DFT results

C4H5N3O5 [P-1], -3.6% (001) biaxial strain | r2SCAN+D3(BJ) | longest distance from N to its first shell of neighbours: 1.352 Å